transition-state theory on rev-vdW-DF2//r²SCAN+rVV10 predicts that the reaction SiH3CH3(g) → SiH2CH3* + H* (dissociative adsorption) at the two atoms of one dimer (bare Si and bare Si) on clean Si(001)-2×1 (2.36 nm² cell) (remark: r2SCAN+rVV10 missed its lab check on barriers) has a log10 of the reaction rate per free site in s⁻¹ from the gas at 1 Torr and 400 °C of 2.6, a log10 of the reaction rate per free site in s⁻¹ from the gas at 1 Torr and 600 °C of 2.5, a log10 of the reaction rate per free site in s⁻¹ from the gas at 1 Torr and 800 °C of 2.5, a log10 of the reaction rate per free site in s⁻¹ from the gas at 1 Torr and 1000 °C of 2.5, a log10(k/s⁻¹) from the adsorbed state at 400 °C of 9.6 and a log10(k/s⁻¹) from the adsorbed state at 600 °C of 10.2.
transition-state theory on RPBE//r²SCAN+rVV10 gives the etch step (*O)3Si(OH) + HCl(g) → (*O)3SiCl + H2O(g) (HCl replacing OH) on α-quartz SiO2(10-10) with 7.6 vicinal silanols per nm² (1.31 nm² cell) (remark: r2SCAN+rVV10 missed its lab check on barriers) a log10 of the reaction rate per free site in s⁻¹ from the gas phase at 1 Torr and 25 °C of -29.8, a log10 of the reaction rate per free site in s⁻¹ from the gas phase at 1 Torr and 250 °C of -16.2 and a log10 of the reaction rate per free site in s⁻¹ from the gas phase at 1 Torr and 600 °C of -8.9.
transition-state theory on rev-vdW-DF2//r²SCAN+rVV10 predicts that the reaction Ge2H6(g) → GeH3* + GeH3* (dissociative adsorption) at the two atoms of one dimer (bare Ge and bare Ge) on otherwise hydrogen-covered silicon (001)-(2×1) surface (2.36 nm² supercell) (remark: r2SCAN+rVV10 missed its lab check on barriers) has a log10 of the reaction rate per free site in s⁻¹ from the gas at 1 Torr and 400 °C of 0.0, a log10 of the reaction rate per free site in s⁻¹ from the gas at 1 Torr and 600 °C of 0.4, a log10 of the reaction rate per free site in s⁻¹ from the gas at 1 Torr and 800 °C of 0.6, a log10 of the reaction rate per free site in s⁻¹ from the gas at 1 Torr and 1000 °C of 0.8, a log10(k/s⁻¹) from the adsorbed state at 400 °C of 7.7 and a log10(k/s⁻¹) from the adsorbed state at 600 °C of 8.7.
transition-state theory on HSE06-D3(BJ)//r²SCAN+rVV10 gives the ligand transfer F* + SiCl4 → Cl* + SiFCl3, which hands Cl to a top Al atom (originally bonded to 3 O and 3 F) on fluorinated α-Al2O3(0001), with 15.3 F per nm² (1.37 nm² cell) (remark: r2SCAN+rVV10 missed its lab check on barriers; a higher saddle may lie on the way; a surface atom is also pulled from its site) a log10 of the reaction rate per free site (s⁻¹) from the gas at 1 Torr and 150 °C of -32.5, a log10 of the reaction rate per free site (s⁻¹) from the gas at 1 Torr and 250 °C of -25.9, a log10 of the reaction rate per free site (s⁻¹) from the gas at 1 Torr and 350 °C of -21.4, a log10(k/s⁻¹) from the adsorbed state at 150 °C of -26.2, a log10(k/s⁻¹) from the adsorbed state at 250 °C of -18.8 and a log10(k/s⁻¹) from the adsorbed state at 350 °C of -13.8.
transition-state theory on HSE06-D3(BJ)//r²SCAN+rVV10 predicts that the reaction AsH3(g) → AsH2* + H* (dissociative adsorption; AsH2 goes to the Ga atom and H to the As atom) at two bonded surface atoms (bare Ga and bare As) on unpassivated clean Al0.5Ga0.5As(110) surface (1.36 nm² supercell) (remark: r2SCAN+rVV10 missed its lab check on barriers; one random arrangement of the alloy) has a log10 of the reaction rate per free site in s⁻¹ from the gas at 1 Torr and 400 °C of -0.7, a log10 of the reaction rate per free site in s⁻¹ from the gas at 1 Torr and 550 °C of 0.0, a log10 of the reaction rate per free site in s⁻¹ from the gas at 1 Torr and 700 °C of 0.5, a log10(k/s⁻¹) from the adsorbed state at 400 °C of 3.7, a log10(k/s⁻¹) from the adsorbed state at 550 °C of 5.3 and a log10(k/s⁻¹) from the adsorbed state at 700 °C of 6.4.
transition-state theory on RPBE//r²SCAN+rVV10 gives the reaction SiH2(g) + CH3* → CH2(SiH3)* (insertion in a surface bond) at a surface Si atom at a step's edge on otherwise H-covered 4H-SiC(000-1) with bilayer steps (a neighbouring Si bears H, 2.62 nm² cell) (remark: not checked against measurements; a structure isn't fully relaxed) a log10 of the reaction rate per free site in s⁻¹ from the gas at 1 Torr and 1100 °C of -0.5, a log10 of the reaction rate per free site in s⁻¹ from the gas at 1 Torr and 1350 °C of 0.0 and a log10 of the reaction rate per free site in s⁻¹ from the gas at 1 Torr and 1600 °C of 0.5.
transition-state theory on rev-vdW-DF2//r²SCAN+rVV10 gives the reaction SiHCl3(g) → SiHCl2* + Cl* (dissociative adsorption) at the two atoms of one dimer (bare Ge and bare Ge) on otherwise Cl-covered Ge(001)-2×1 (2.56 nm² cell) (remark: r2SCAN+rVV10 missed its lab check on barriers) a log10 of the reaction rate per free site in s⁻¹ from the gas at 1 Torr and 300 °C of -1.6, a log10 of the reaction rate per free site in s⁻¹ from the gas at 1 Torr and 400 °C of -1.3, a log10 of the reaction rate per free site in s⁻¹ from the gas at 1 Torr and 500 °C of -1.0, a log10(k/s⁻¹) from the adsorbed state at 300 °C of 4.9, a log10(k/s⁻¹) from the adsorbed state at 400 °C of 5.9 and a log10(k/s⁻¹) from the adsorbed state at 500 °C of 6.7.
transition-state theory on HSE06-D3(BJ)//r²SCAN+rVV10 gives the etch step (*N)2(*NH)Si(NH2) + FNO(g) → (*N)2(*NH)SiF + NH2(NO)(g) (FNO replacing NH2) on β-Si3N4(0001) with a NH2 coverage of 6.0 nm⁻² and a NH coverage of 6.0 nm⁻² (1.50 nm² supercell) (remark: r2SCAN+rVV10 missed its lab check on barriers; a lower path may exist) a log10 of the reaction rate per free site (s⁻¹) from the gas at 1 Torr and 25 °C of -9.6, a log10 of the reaction rate per free site (s⁻¹) from the gas at 1 Torr and 250 °C of -5.3, a log10 of the reaction rate per free site (s⁻¹) from the gas at 1 Torr and 600 °C of -2.9, a log10(k/s⁻¹) from the adsorbed state at 25 °C of -0.6 and a log10(k/s⁻¹) from the adsorbed state at 250 °C of 4.5.